cubic Rb2CdF6 (Fm-3m) by vdW-DF-cx => formation energy -2.1 eV/atom
cubic In3AlAs4 (P-43m) by HSE => calculated smallest direct gap 1.030 eV
trigonal VZr2S6 (P-31m) by PBEsol+DMFT => calculated band gap 0.0 eV
trigonal BaZn2P2 (P-3m1) by GGA-PBEsol => electron effective mass 0.34 m_e
rhombohedral CdY2PbO6 (R3) by SevenNet-l3i5 (machine-learned potential) => lowest optical phonon at the zone centre (negative if imaginary) 86.74 cm⁻¹
rhombohedral Sr2HgI4 (R-3m), keeping the Ca2HgI4 lattice by r²SCAN => calculated band gap 3.3 eV
cubic Ag3Sn (Pm-3m) by PET-OMAD-S (machine-learned potential) => Poisson's ratio (Hill average) 0.402, longitudinal speed of sound in a polycrystal 3.720 km/s, transverse speed of sound in a polycrystal 1.508 km/s, elastic Debye temperature 193.4 K
tetragonal V4PdSi5 (P4/mmm) by r2SCAN+SOC => density of states within about 0.2 eV of the Fermi level 0.847 states/eV per atom
orthorhombic Ca2Mg2Se3S (Amm2) by r²SCAN => electron effective mass 0.33 m_e
Ni5Al (Cmmm), -4.5% uniaxial strain along [001] by MS-B86bl => magnetic moment 0.3 μB/atom
Al4N3P (P-43m) by vdW-DF-cx => bulk modulus 147 GPa
rhombohedral BeCd3STe3 (R3m) by HSE => calculated band gap 1.2 eV
orthorhombic Pb2GeSn (Pmm2), under 3 GPa pressure by HSEsol => density of states within about 0.2 eV of the Fermi level 0.140 states/eV per atom
trigonal Ba3HfZrTiO9 (P3m1) by r²SCAN => mean electronic relative permittivity 4.847, long-wavelength refractive index (mean over directions) 2.202, birefringence (extraordinary less ordinary index) -0.003
cubic Na2CdF6 (Fm-3m) by DFT-LDA (remark: doubtful: a missing or small moment may come from starting with too little spin, or none) => density of states within about 0.2 eV of the Fermi level 0.705 states/eV per atom
orthorhombic ScLaSi2 (Amm2) by HSE => calculated band gap 0.0 eV
SrLa2Cu (P4mm), on the lattice of SrLa2Ag by HSE03 => calculated band gap 0.0 eV
tetragonal Ti4IrAg (P4/mmm) by MS0 => density of states within about 0.2 eV of the Fermi level 0.478 states/eV per atom
monoclinic Sr2LuWO6 (C2/m) by r²SCAN (remark: without LO-TO splitting) => highest zone-center phonon 811 cm-1
triclinic BaSrB2S5 (P1) by r²SCAN => density 2.795 g/cm³, mean distance to the nearest neighbour 2.077 Å, lattice constant a 5.660 Å, lattice constant b 6.334 Å, lattice constant c 7.958 Å
Ba2CN2Cl2 (C2/m) by SG4 => elastic Debye temperature 211.9 K
orthorhombic K3AgCl4 (Cmmm) by DFT-LDA (remark: doubtful: it includes the strain energy of another functional's geometry) => formation energy -1.7 eV/atom
tetragonal CuZnAl4 (I41/amd) by HSE => calculated band gap 0.0 eV
trigonal Li2TiF6 (P-31m) by M05-2X => calculated band gap 11.0 eV